Simulation summary

According to DD-r2SCAN + one-dimensional multiphonon theory with HSE06 coupling, O on N's site next to a vacancy of Ga in wurtzite GaN (P63mc) (net spin 1 μB at charge -1 and 0 μB at charge -2) (remark: other routes probably dominate; such values missed their lab check badly, and real capture can be far faster) has an electron trapping cross-section at 300 K, direct multiphonon mechanism, trap charge -1 before capture of 3.1e-22 cm².
At the r2SCAN+rVV10 level, the ligand transfer F* + GaCl3 → Cl* + GaFCl2, which hands Cl to a top Zr atom (originally bonded to 6 F) on β-ZrF4(100) (1.54 nm² cell) shows an interatomic Cl-Zr distance in the activated complex (bond made by the reaction) of 2.46 Å, an interatomic Ga-F distance in the activated complex (bond made by the reaction) of 1.89 Å, an interatomic Ga-Cl distance in the activated complex (bond cleaved by the reaction) of 2.68 Å, an interatomic F-Zr distance in the activated complex (bond cleaved by the reaction) of 2.15 Å and a lower bound on the imaginary-mode wavenumber of the transition state of 67 cm-1.
According to r²SCAN, a Zn atom (bonded to 4 O; 3.93 Å from the defect) at interstitial H (charge +1; as a hydroxyl; nearest metals Zn at 2.3 Å, Ga at 2.6 Å, Ga at 2.7 Å, In at 2.9 Å and Zn at 2.9 Å) in amorphous phase of In-Ga-Zn-O with 1:1:4 cation stoichiometry (remark: such values missed their lab check; a learned potential made the glass) has a C_Q(⁶⁷Zn) of 19.9 MHz and an EFG tensor asymmetry of 0.84.
According to r²SCAN, Ga at the bcc Mo Σ9 (221)[11̄0] symmetric tilt GB (solute swapped for a Mo atom 1.8 Å from the plane of the boundary, one per 0.89 nm² of boundary area) (remark: this method missed its lab check) has a solute segregation energy, referenced to a substitutional site in bulk Mo (negative values favour segregation) of -0.48 eV.
At the HISS level, B on C's site in 3C-SiC (F-43m) (net spin 1 μB at charge 0 and 0 μB at charge -1) shows a generalised configuration coordinate offset ΔQ between the 0 and -1 charge states of 0.83 amu^½ Å and a peak atomic displacement for the 0/-1 charge-state pair of 0.08 Å.
At the PBEsol on HSE06 geometries level, an O vacancy with 2 Al in place of Hf and Zr beside it (charge +2; 1.2 Å into the orthorhombic Hf0.5Zr0.5O2 from the interface; nearest its centre are O at 1.2 Å, Al at 1.7 Å and Al at 1.9 Å) in a stack of Hf₀.₅Zr₀.₅O₂ (orthorhombic, (100) orientation) on SiO₂ (amorphous) (remark: atoms' shifts narrowly missed their lab check; one small model of the interface; the alloy is an ordered stand-in) shows an initial-state contribution to the defect-induced O 1s binding-energy shift of an atom 1.2 Å from the defect's center of 0.67 eV, an initial-state contribution to the defect-induced O 1s binding-energy shift of an atom 2.3 Å from the defect's center of 0.15 eV, an initial-state contribution to the defect-induced O 1s binding-energy shift of an atom 2.6 Å from the defect's center of 0.10 eV, an initial-state contribution to the defect-induced O 1s binding-energy shift of an atom 2.7 Å from the defect's center of 0.26 eV, an initial-state contribution to the defect-induced O 1s binding-energy shift of an atom 2.8 Å from the defect's center of 0.18 eV and an initial-state contribution to the defect-induced O 1s binding-energy shift of an atom 3.0 Å from the defect's center of 0.25 eV.
At the r²SCAN level, the La–C complex (LaHf–CO) in m-HfO₂ (O site in a shell of 3 Hf, mean radius 2.08 Å, charge states +3 and +2 with net moments of 0 μB and 1 μB respectively) (remark: it has rearranged away from the named sites; such barriers missed their lab check, and real ones can be far lower) shows a Marcus electron-capture barrier, q = +3 of 0.21 eV.
At the RPBE on r2SCAN+rVV10 geometries level, a shorted capacitor of wurtzite ZnO (0001) between CoAl(110) electrodes (8 cation planes thick, CsCl-type CoAl strained to fit the film, single domain) (remark: not checked against measurements; an interface reacted; carriers spilled into the film in r2SCAN+rVV10, so barriers and fields reflect a pinned band edge, not the interface) shows an out-of-plane internal field E_int in the film (positive if parallel to the polarization) of 5.9 MV/cm.